Computed values

We ran LDA on a neutral N vacancy in Ga2NAs in R3m (28-atom cell, from the pure elements) (remark: doubtful: it includes the strain energy of another functional's geometry) and found that its energy of formation is 0.67 eV. We ran PBEsol on a neutral W monovacancy in WIr7 in Fm-3m (32-atom supercell, Ir-rich conditions) (remark: doubtful) and found that its energy of formation is 1.12 eV. We ran r2SCAN on neutral La on the Al site in La3AuAl3Si2 in P31m (27-atom cell, μ_i = μ_i(pure element)) and found that its energy of formation is 0.94 eV. We ran HSE06 on a neutral V vacancy in V3Mo4 in R-3 (28-atom cell, Mo-rich) (remark: doubtful: it includes the strain energy of another functional's geometry) and found that its energy of formation is 3.92 eV. We ran PBEsol on a neutral interstitial H atom in VW7 in P4/mmm (32-atom supercell, V-rich conditions) and found that its energy of formation is 0.39 eV. When a neutral H interstitial in PtZn3 in Pm-3m (32-atom cell, Pt-rich) is calculated with r2SCAN, the energy of formation is 0.83 eV. We ran LDA on neutral W on the Ti site in W2TiMoS8 in P3m1 (48-atom cell, μ_i = μ_i(pure element)) (remark: doubtful: it includes the strain energy of another functional's geometry) and found that its energy of formation is 1.50 eV. When a neutral Ni vacancy (site 1 of 5) in FeNi5 in Amm2 (36-atom cell, Fe-rich) is calculated with PBEsol, the energy of formation is 1.66 eV. When a neutral Y vacancy (14-fold site) in Y3NbRu4 in P4/mmm (32-atom cell, from the pure elements) is calculated with r2SCAN, the energy of formation is 4.54 eV. We ran r2SCAN on a neutral Ge monovacancy (next to 2 Au and 1 Ge) in Ba3Au2Ge4 in C2/m (27-atom cell, μ_i = μ_i(pure element)) and found that its energy of formation is 1.58 eV. When a neutral B monovacancy in BaGa2B2O7 in Cmcm (24-atom cell, μ_i = μ_i(pure element)) is calculated with HSE06 (remark: doubtful: it includes the strain energy of another functional's geometry), the energy of formation is 11.19 eV. We ran mBEEF on a neutral P monovacancy (site 1 of 4) in Al6NP4As in Pm (24-atom cell, μ_i = μ_i(pure element)) (remark: doubtful: it includes the strain energy of another functional's geometry) and found that its energy of formation is 3.65 eV. We ran PBEsol on a neutral Zn vacancy (next to 3 Sn) in BaSrZn2SiSn in P3m1 (24-atom cell, from the pure elements) and found that its energy of formation is 0.85 eV. We ran LDA on neutral W on the Ru site in W2Ru3Ir3 in P-6m2 (24-atom cell, μ_i = μ_i(pure element)) (remark: doubtful: it includes the strain energy of another functional's geometry) and found that its energy of formation is 0.57 eV. We ran PET-OMat-S (machine-learned potential) on a neutral interstitial Li atom in Y6UO12 in R-3 (38-atom cell, μ_i = μ_i(pure element)) and found that its energy of formation is -1.22 eV. We ran HSE06 on a neutral Y monovacancy in YZnGa2 in P4/mmm (32-atom cell, μ_i = μ_i(pure element)) (remark: doubtful: it includes the strain energy of another functional's geometry) and found that its energy of formation is 3.30 eV.